First-principles data

Q: What does r²SCAN give for Pd5Au2Zn in I4/mmm?
A: The resistivity–mean free path product along the worst axis is 13.4 ×10⁻¹⁶ Ω m².

Q: What does r2SCAN+rVV10 give for orthorhombic C₄H₄O₆Pb in P2₁2₁2₁?
A: The G-modulus is 21.1 GPa, the Young's modulus is 53.4 GPa, the ν is 0.27, the crystallographic density Dx is 4.13 g/cm3, the bulk modulus is 35.0 GPa and the universal elastic anisotropy index is 0.94.

Task: estimate the r²SCAN result for hexagonal Sc₆GaTe₂ in P6̄2m.
Answer: logarithmic derivative of the magnetic moment with respect to volume 2.26 and bulk modulus 73.2 GPa

Q: What does r2SCAN shifted to the HSE06 gap give for rhombohedral KOCN in R3m?
A: The n∞ is 1.48, the high-frequency dielectric constant ε∞ is 2.20, the n(589 nm) is 1.50, the long-wavelength Δn is 0.329, the birefringence at a wavelength of 589 nm is 0.347 and the Abbe number Vd is 53.

Task: estimate the r²SCAN result for monoclinic Y₂AuAl₃ in Cm.
Answer: first-neighbor distance r(Au–Al) 2.59 Å, closest Al–Al contact distance 2.65 Å, first-neighbor distance r(Y–Al) 3.09 Å and first-neighbor distance r(Y–Au) 3.10 Å

Task: estimate the r2SCAN+rVV10 result for monoclinic Rb₂PbCe₂S₆ in C2/m.
Answer: VB1–VB2 splitting 0.47 eV

Task: estimate the r²SCAN result for Na4TlRh3O8 in R-3m.
Answer: n(O 2p) per atom summed over filled states 5.0 and occupied O 2p band center relative to the valence band maximum -3.91 eV

Task: estimate the r²SCAN result for monoclinic Ca₂Ir₂Al in C2/c.
Answer: mean Bader atomic volume of calcium 13.8 Å³, mean Bader atomic volume of iridium 33.4 Å³ and mean Bader atomic volume of aluminum 9.7 Å³

Task: estimate the r²SCAN result for tetragonal InGaSn₆ in P4/mmm.
Answer: width of the hyperbolic region 0.00 eV and average interband dielectric loss factor ε″ over the 800–2500 nm band 55

Q: What does r2SCAN+rVV10 give for orthorhombic Ba₂TeSe in Pmmn?
A: The stiffness coefficient c44 is 13.5 GPa, the stiffness coefficient c55 is 37.6 GPa and the stiffness coefficient c66 is 13.6 GPa.

Q: What does r2SCAN+rVV10 give for monoclinic CsCeS₂F in P2₁/m?
A: The B/G is 2.94, the speed of sound (longitudinal) is 3.18 km s⁻¹, the shear-wave speed cs is 1.54 km s⁻¹, the average acoustic velocity is 1.73 km s⁻¹, the Debye temperature (ΘD) is 166 K and the minimum lattice thermal conductivity κ_min is 0.36 W/(m K).

Q: What does r²SCAN give for monoclinic RaSr₅O₆ in C2/m?
A: The average electron effective mass is 0.53 mₑ.